Simulation summary

At the RPBE//rev-vdW-DF2 level, the reaction Mo((CH3)3CN)2Cl2* + B* → Mo((CH3)3CN)2Cl* + BCl* on Mo(110) precovered with 24.0 B per nm² (1.75 nm² cell) (remark: the barrier may be far too high, as the path may not begin at the reactant's lowest pose; the search may have missed a lower arrangement of the layer; the clean surface was searched harder than the layer; the clean surface's cell may differ in width) shows a transition-state energy relative to that on the clean surface, both referenced to the gas phase of 1.34 eV.

According to r2SCAN+rVV10//rev-vdW-DF2, the reaction Rh(EtCp)(chd)* → Rh(EtCp)* + chd* on Rh(111) precovered with 7.6 O per nm² (1.57 nm² cell, chd: 1,3-cyclohexadiene) (remark: the same calculation in rev-vdW-DF2 missed its lab check on clean surfaces' barriers; the layer has a lower arrangement that the search missed; counts from the reactant's rearranged layer; the top may be too high, as its layer is in a higher form than the reactant's; the search may have missed a lower arrangement of the layer; DFT didn't follow the whole path; the slab's lower magnetic state isn't used; it binds differently on the clean surface) has a transition-state energy relative to that on the clean surface, both referenced to the gas phase of -0.92 eV.

At the RPBE//rev-vdW-DF2 level, the reaction Ir(MeCp)(chd)* → Ir(chd)* + (MeCp)* on Ir(211) precovered with 7.7 NH per nm² (1.82 nm² cell, chd: 1,3-cyclohexadiene) (remark: the barrier may be far too high, as the path may not begin at the reactant's lowest pose; it binds differently on the clean surface) shows a transition-state energy relative to that on the clean surface, both referenced to the gas phase of 3.70 eV.

According to RPBE//rev-vdW-DF2, (CH3)2NNH2* dissociation to CH3N(CH2)NH2* and H* on the PhEt-covered Ru(0001) surface (1.3 PhEt/nm²) (1.59 nm² cell, PhEt: ethylbenzene) (remark: the clean surface's cell may differ in width) has a transition-state energy relative to that on the clean surface, both referenced to the gas phase of 0.96 eV.